Calculated properties

According to r²SCAN+D4, SbCCl9 (R3) has a cell volume per atom of 29.5 Å3/atom.

According to PBE+U linear response, Monte Carlo, MnNiAc2O6 (R-3) (transition: Curie) has a Curie temperature from linear response of 383 K.

According to r²SCAN+U, Cr4Mn3O12 (R3c) has a cell volume per atom of 9.9 Å3/atom.

According to r2SCAN, InGaSe2 (Pm) has a r2SCAN-calculated ε_inf of 7.07.

At the r2SCAN level, CuLiGe (Amm2) shows a formation energy per atom of -0.20 eV atom⁻¹.

According to r²SCAN+rVV10, Rb2AgBiI6 (P-3m1) has a magnetic moment of 0.00 μB/atom.

At the r²SCAN+rVV10 level, PbBa2Cl6 (P31c) shows a mass per unit volume of 4.53 g/cm^3, an energy above the convex hull of competing phases of 5 meV/atom and a cohesive energy (E_coh) of 4.22 eV atom⁻¹.

According to HSE06, Cs4Na5Sb3 (P-43m) has a calculated VBM–CBM gap of 0.34 eV.

According to HSE06+D3, CdAsO2Br (P1) has a calculated VBM–CBM gap of 4.32 eV.

At the r2SCAN level, TiHf2B6 (P6/mmm) shows a mass per unit volume of 9.19 g/cm^3, an energy above the convex hull of competing phases of 11 meV/atom, a cohesive energy (E_coh) of 7.14 eV atom⁻¹ and a Fermi-level density of states of 0.11 per eV per atom.

According to r²SCAN+rVV10, CoSr2O3F (I4mm) has a cell volume per atom of 13.5 Å3/atom.

According to HSE06+D3, BiCdO2Cl (P4mm) has a formation energy per atom of -1.23 eV atom⁻¹.

According to PBE, ZnGd2SeS3 (Pc) has a cell volume per atom of 22.9 Å3/atom.

At the r2SCAN level, AuLiF4 (C2/c) shows a bulk modulus K of 31 GPa.

At the r²SCAN+rVV10 level, TaCBr (P3m1) shows a mass per unit volume of 8.02 g/cm^3, an energy above the convex hull of competing phases of 630 meV/atom and a cohesive energy (E_coh) of 6.02 eV atom⁻¹.

According to r2SCAN, Ba2SeI2 (Pnma) has a formation energy per atom of -2.19 eV atom⁻¹.

At the PBE level, AlPt (P63/mmc) shows a mass per unit volume of 10.85 g/cm^3, an energy above the convex hull of competing phases of 137 meV/atom, a cohesive energy (E_coh) of 5.38 eV atom⁻¹ and a Fermi-level density of states of 0.24 per eV per atom. Measurements on AlPt (P213) find a density of 12.8 g/cm³ (X-ray).

At the r2SCAN level, Tl3Gd7C2 (Cmmm) shows a shear modulus of 44 GPa and an elastic modulus (E) of 108 GPa.

At the r2SCAN level, CrRbS2 (R-3m) shows a mass per unit volume of 3.87 g/cm^3, an energy above the convex hull of competing phases of -22 meV/atom and a cohesive energy (E_coh) of 3.75 eV atom⁻¹.

At the r2SCAN level, FeNa3P2 (Ibam) shows a mass per unit volume of 2.44 g/cm^3 and a cohesive energy (E_coh) of 2.91 eV atom⁻¹.

At the PBE level, LiBC (P-6m2) shows a shear modulus of 121 GPa and an elastic modulus (E) of 286 GPa.

According to r2SCAN, BiLi3O3 (R-3) has a formation energy per atom of -1.75 eV atom⁻¹.

According to r²SCAN+U, PdFeLiF6 (P312) has a magnetic moment of 0.00 μB/atom.

At the r2SCAN level, ZrHf2 (Immm) shows a mass per unit volume of 11.10 g/cm^3, an energy above the convex hull of competing phases of 19 meV/atom, a cohesive energy (E_coh) of 6.13 eV atom⁻¹ and a Fermi-level density of states of 0.67 per eV per atom.